Computed values

r²SCAN gives Zn7Ti5Sc (space group R3m, rhombohedral) (remark: doubtful) a magnetic moment per atom of 0.29 μB per atom.
LDA gives Zr4NiGa (space group P4/mcc) (remark: doubtful: it includes the strain energy of another functional's geometry) an E_f of -0.38 eV/atom.
PBEsol predicts that a neutral Hf vacancy (next to 12 Fe, 3 Hf and 1 Ta) in Hf2ZrTaFe8 (space group P3m1) (36-atom cell, from the pure elements) has a formation energy of 3.16 eV.
r²SCAN gives neutral V_S (site 2 of 4) in MnCu4Si2S7 (space group P1, triclinic) (28 atoms per supercell) a total spin magnetic moment of the cell of 10 Bohr magnetons and a maximum local spin moment of 4.410 Bohr magnetons.
PBEsol gives neutral Sb_i in Mg2BaSb2 (space group C2/c, monoclinic) (supercell size: 40 atoms, reference: pure elements) a formation energy of 1.36 eV.
Experimentally, YSi2 (phase not stated) has a work function of 3 eV. HSE06 predicts that the (110) surface of ThSi2-type YSi2 (space group I41/amd, tetragonal) (11.1 Å thick film) has a work function Φ of 3.90 eV.
rev-vdW-DF2 predicts that a neutral N vacancy (4-fold site) in SrHf2N3 (space group Immm) (30-atom cell, from the pure elements) (remark: doubtful: it includes the strain energy of another functional's geometry) has a formation energy of 4.46 eV.
MACE-MPA-0 (machine-learned potential) predicts that a neutral Pb vacancy (site 3 of 4) in Pb7SnSe8 (space group P-1) (32-atom cell, from the pure elements) has a formation energy of 1.40 eV.
LDA predicts that RhRuSr2Ge2 (space group P-4m2, tetragonal) has a density of states within about 0.4 eV of the Fermi energy of 0.551 states/eV per atom.
LDA predicts that the (001) surface of V3CrMn (space group Cmcm) (4.0 Å film) has a work function Φ of 4.52 eV.
r²SCAN predicts that GaCu2La2 (space group Immm, orthorhombic) has a length of lattice vector a of 4.338 angstrom, a b-axis lattice constant of 5.511 angstrom, a unit-cell edge length c of 9.184 angstrom, a theoretical density of 7.180 g/cm^3, a mean distance to the closest neighbouring atom of 2.807 angstrom and a minimum nearest-neighbour distance of 2.597 angstrom.
MACE-MPA-0 (machine-learned potential) predicts that GaZn2Cu8Ge (space group P-1, triclinic) has an E_f of -0.05 eV/atom.